{"formula": "monoclinic C2H10N2O6P2Zn2", "sg": "P21/c, No. 14", "case": "chlorine substitutional on oxygen, site 4e at 0.43 0.73 0.2", "xc": "r²SCAN+rVV10 with HSE06 band edges", "no-phonon line energy for hole trapping by the defect in charge state 0 [eV]": 3.70, "Franck-Condon shift dFC for capture of a hole by a center of charge 0 [eV]": 2.49, "mean phonon energy ħω for hole capture at q = 0 [meV]": 56, "Huang–Rhys factor (lower bound) for hole capture in the 0 charge state": 44.8, "classical nonradiative hole-trapping barrier (defect charge 0 before capture) [eV]": 0.15, "Eem (radiative h⁺ capture, initial charge 0) [eV]": 1.21}
{"formula": "Dy2ZnS4", "sg": "Pnma", "case": "Mg on Dy's site, site 4a at 0 0 0", "xc": "r²SCAN with HSE06 band edges", "ZPL energy for electron capture by the 0 charge state [eV]": 2.89, "reorganization energy for electron capture by the q = 0 defect [eV]": 0.70, "⟨ħω⟩ (e⁻ capture, initial q = 0) [meV]": 21, "S (Huang–Rhys, lower bound) for e⁻ capture at q = 0": 33.1, "classical ΔEb for nonradiative electron capture at charge 0 [eV]": 1.73, "PL peak position for radiative electron capture by the 0 charge state [eV]": 2.20}
{"formula": "spinel MgIn2S4", "case": "cobalt substitutional on magnesium", "xc": "r²SCAN with HSE06 band edges", "ZPL energy for electron capture by the +1 charge state [eV]": 2.12, "reorganization energy for electron capture by the q = +1 defect [eV]": 0.35, "⟨ħω⟩ (e⁻ capture, initial q = +1) [meV]": 35, "S (Huang–Rhys, lower bound) for e⁻ capture at q = +1": 10.1, "classical ΔEb for nonradiative electron capture at charge +1 [eV]": 2.23, "PL peak position for radiative electron capture by the +1 charge state [eV]": 1.77}
{"formula": "monoclinic ordered In0.125Al0.875N", "sg": "Cm, No. 8", "case": "missing nitrogen atom, site 4b at 0.03 0.27 0.19", "xc": "HSE06", "remark": "further charges may be stable", "no-phonon line energy for hole trapping by the defect in charge state 0 [eV]": 3.78, "Franck-Condon shift dFC for capture of a hole by a center of charge 0 [eV]": 0.75, "mean phonon energy ħω for hole capture at q = 0 [meV]": 65, "Huang–Rhys factor (lower bound) for hole capture in the 0 charge state": 11.5, "classical nonradiative hole-trapping barrier (defect charge 0 before capture) [eV]": 3.05, "Eem (radiative h⁺ capture, initial charge 0) [eV]": 3.03}
{"formula": "sulvanite Cu3NbTe4", "case": "niobium-on-copper antisite defect", "xc": "r²SCAN+rVV10 with HSE06 band edges", "ZPL energy for electron capture by the +1 charge state [eV]": 0.90, "reorganization energy for electron capture by the q = +1 defect [eV]": 0.03, "PL peak position for radiative electron capture by the +1 charge state [eV]": 0.87, "emission FWHM at 300 K for electron capture in charge state +1 [eV]": 0.09}
{"formula": "monoclinic B3 Ca5 F1 O9", "sg": "Cm, No. 8", "case": "silicon substitutional on boron, site 4b at 0.42 0.3 0.05", "xc": "r²SCAN with HSE06 band edges", "no-phonon line energy for hole trapping by the defect in charge state -1 [eV]": 4.37, "Franck-Condon shift dFC for capture of a hole by a center of charge -1 [eV]": 1.62, "mean phonon energy ħω for hole capture at q = -1 [meV]": 74, "classical nonradiative hole-trapping barrier (defect charge -1 before capture) [eV]": 1.17, "Eem (radiative h⁺ capture, initial charge -1) [eV]": 2.75, "full width at half maximum of the emission band at 300 K for hole capture at charge -1 [eV]": 0.86}
{"formula": "RbDyO2", "sg": "R-3m", "case": "Rb vacancy", "xc": "r²SCAN with HSE06 band edges", "remark": "further charges may be stable", "ZPL energy for electron capture by the 0 charge state [eV]": 4.23, "reorganization energy for electron capture by the q = 0 defect [eV]": 0.96, "⟨ħω⟩ (e⁻ capture, initial q = 0) [meV]": 40, "S (Huang–Rhys, lower bound) for e⁻ capture at q = 0": 23.8, "classical ΔEb for nonradiative electron capture at charge 0 [eV]": 2.77, "PL peak position for radiative electron capture by the 0 charge state [eV]": 3.27}
{"formula": "orthorhombic O4 Sr1 Te1", "sg": "Pbcn, No. 60", "case": "fluorine substitutional on oxygen, site 8d at 0.21 0.33 0.13", "xc": "r²SCAN with HSE06 band edges", "no-phonon line energy for hole trapping by the defect in charge state -1 [eV]": 2.63, "Franck-Condon shift dFC for capture of a hole by a center of charge -1 [eV]": 1.29, "mean phonon energy ħω for hole capture at q = -1 [meV]": 47, "Huang–Rhys factor (lower bound) for hole capture in the -1 charge state": 27.5, "classical nonradiative hole-trapping barrier (defect charge -1 before capture) [eV]": 0.35, "Eem (radiative h⁺ capture, initial charge -1) [eV]": 1.35}